DFT results

| crystal | system | functional | remark | log10(k/s⁻¹) from the adsorbed state at 300 °C | log10(k/s⁻¹) from the adsorbed state at 400 °C | log10(k/s⁻¹) from the adsorbed state at 500 °C |
|---|---|---|---|---|---|---|
| Ge(110) surface with all other surface sites capped by H | reaction AlCl3(g) → AlCl2* + Cl* (dissociative adsorption) at two bonded surface atoms (bare Ge and bare Ge), lateral cell area of 1.36 nm² | transition-state theory on HSE06-D3(BJ)//r2SCAN+rVV10 with a ωB97M-V cluster correction | r2SCAN+rVV10 missed its lab check on barriers | 10.8 | 11.1 | 11.3 |